Computed values

At the r²SCAN level, CASN (space group P2<sub>1</sub>) shows a maximum thickness-shear electromechanical coupling coefficient k² of 4.4 %, a maximum e<sub>31</sub>,f of a clamped film of 0.77 C/m2 and a maximum energy harvesting figure of merit of 6.5 GPa.
According to r2SCAN+U, Ca<sub>3</sub>Mn<sub>2</sub>Si<sub>4</sub>O<sub>14</sub> (space group C2/c) has a mean atomic volume of 11.8 Å3/atom.
According to r2SCAN+SOC, holes in SrAlSiN<sub>3</sub> (space group P2<sub>1</sub>) has a Seebeck coefficient S at T = 900 K and doping concentration 1e+18 cm⁻³ of 680 uV/K, a Seebeck coefficient S at T = 900 K and doping concentration 1e+19 cm⁻³ of 482 uV/K, a Seebeck coefficient S at T = 900 K and doping concentration 1e+20 cm⁻³ of 288 uV/K and a Seebeck coefficient S at T = 900 K and doping concentration 1e+21 cm⁻³ of 124 uV/K.
At the r²SCAN level, δ-tantalum nitride (remark: has imaginary modes; without LO-TO splitting) shows a highest phonon wavenumber at q = 0 (without LO–TO splitting) of 395 cm^-1.
At the r2SCAN+U level, iron cobaltite (space group Imma) (at 300 K) shows a 50% quantile of the κ<sub>L</sub>-weighted phonon frequency distribution for a 100 nm grain size of 111 cm^-1 and a 90% quantile of the κ<sub>L</sub>-weighted phonon frequency distribution for a 100 nm grain size of 263 cm^-1.
According to r²SCAN, Sc3MgN (space group Pm-3m) has a scattering efficiency of the most intense Raman band of 0 ×10⁻⁹ per cm per sr and a total Raman efficiency S<sub>tot</sub> of 0 ×10⁻⁹ per cm per sr.
According to r²SCAN, sodium chlorate (space group P2<sub>1</sub>3) has a constant-volume specific heat (Cv, 298 K) of 0.863 kJ/(kg K).
At the r²SCAN level, C1b MnPtSn shows a square root of the per-axis mean-square displacement (MSD) of Mn at 298 K of 0.091 Å, a square root of the per-axis mean-square displacement (MSD) of Pt at 298 K of 0.082 Å and a square root of the per-axis mean-square displacement (MSD) of Sn at 298 K of 0.084 Å.